Calculated properties

* BAl₂P₂As (space group #156): r2SCAN-L mean atomic volume 18.2 Å3/atom
* NbAlMo₆ (space group #123): LDA computed bandgap 0.00 eV
* MoMn3Se4 (space group P-43m): PBEsol+DMFT largest screened d-shell local moment in the paramagnetic phase 3.824 μB, maximum instantaneous local moment of a d shell 3.936 μB
* Ga₃AlNSb₃ (space group #25): PBEsol DOS near E_F (about ±0.2 eV) 0.144 states/eV per atom
* SrO (space group #194), -1% biaxial strain in the (11-20) plane: r²SCAN computed minimum direct band gap 3.699 eV [experiment: unstrained SrO (NaCl structure, Fm-3m): smallest direct gap = 5.79 eV (2 K, at X)]
* Ti₃Co₂RuSi₃ (space group #38): MS0 (remark: doubtful: the average over energy may be far from the value at the Fermi level itself, and can even change the other way) DOS near E_F (about ±0.2 eV) 0.519 states/eV per atom
* MnGaSi (space group #62): MACE-MPA-0 (machine-learned potential) bulk modulus B 128 GPa
* LaY₄LuO₉ (space group #8): r²SCAN mean atomic volume 14.1 Å3/atom